Si–O bond cleavage in Si(OSiH3)2(OH)-OH (SiO2 cluster model) by HF2⁻ and NH4⁺ in aqueous solution, associative route in 1 M pre-associated etchant with 3 extra explicit solvent waters by ωB97M-V/SMD//B3LYP-D4 (remark: this method missed its lab check; the change with temperature is unreliable) -> ΔG‡ at 80 °C (maximum rise in G from the reactants or any prior minimum) 69.7 kJ/mol, log10 k (Eyring, per bond, k in s⁻¹, 80 °C, 1 M preassociated etchant) 2.6